Ba4Bi3SnO12 in R-3; DFT (r2SCAN); calculated energy gap: 0.0 eV
As2 O6 Pb1 in No. 162, temperature: 300; hybrid DFT (HSE06); isotopically pure mean κ_L at room temperature (HSE06, BTE): 8.38 W/m·K; proportion of heat-carrying phonon scattering due to 4-phonon interactions at room temperature (Peierls-Boltzmann equation, HSE06 hybrid functional): 9.0 %; phonon MFP at 50% of cumulative κ_L at room temperature from the HSE06 Boltzmann transport equation: 13.3 nm
In1 O6 V2 in No. 2; r2SCAN+U; density: 5.04 g/cm3; energy above the convex hull of competing phases: 34 meV/atom
BaZnBr4 in Pnna, temperature: 300; Boltzmann equation in r2SCAN; mean κ_lat at room temperature obtained by solving the phonon Boltzmann equation with r2SCAN force constants: 0.50 W/m·K; smallest principal value of the lattice thermal conductivity tensor at room temperature from the Boltzmann transport equation with r²SCAN: 0.38 W/m·K; max-to-min anisotropy ratio of the phonon thermal conductivity at room temperature from r²SCAN BTE calculations: 1.60; mean relative phonon linewidth at room temperature (r2SCAN): 4.6 %; r2SCAN coherence fraction κ_C/(κ_P + κ_C) at room temperature: 30 %
Ti4Si2N7 in P-3m1; DFT (r2SCAN); V/N: 10 Å3/atom
Ba6Sr4Mg2Ga2OsTa2W3O30 in Immm; r2SCAN+U, of the electrons alone, at long wavelengths; Δn: 0.190; RI: 2.406
Ag1 Cu2 Se4 V1 in No. 111, (001)-oriented surface; DFT (r2SCAN); ionization potential: 4.3 eV
As1 Co1 V1 in No. 216; r2SCAN, from the Fermi surface; average Drude plasma frequency: 2.34 eV
Hf1 O6 Pb2 Ti1 in No. 146; r2SCAN with independent particles and HSE06's gap, where absorption reaches 1 per μm (remark: by direct transitions alone, 0.64 eV above the indirect gap); absorption onset (α = 1 μm⁻¹): 4.32 eV
Pt2 Sn2 Ta1 Y1 in No. 122, compare: mixture; PBEsol against the same mixture relaxed again; PBEsol energy relative to the mixture of competing phases: -42 meV/atom
As2 Pt3 Se9 in No. 157, carriers: electrons; HSE06 with spin-orbit coupling where it matters, over all directions; average electron effective mass: 1.07 m_e
O1 Tl2 in No. 166; hybrid DFT (HSE06); assured Fermi surface complexity factor for electrons from HSE06: 6.2; assured m*_DOS,e (HSE06): 0.65 m_e; smallest vertical energy difference, up to 5 eV, between the electron band and the next band near the conduction band edge in HSE06: 0.40 eV; average effective mass of the heavier carrier (HSE06): 0.28 m_e
Y2Mg3Ru in P4/mmm; DFT (r2SCAN); magnetization M: 0.0 μ_B/atom
Ga1 In1 O4 Zn1 in No. 74; hybrid DFT (HSE06); V/N: 12 Å3/atom
CdRh2O4 in Fd-3m; DFT (r2SCAN); shear modulus of elasticity: 44 GPa; modulus of elasticity: 122 GPa
C6 Cu3 Ge2 Li4 in No. 150; DFT (r2SCAN); heat of formation: -0.1 eV/atom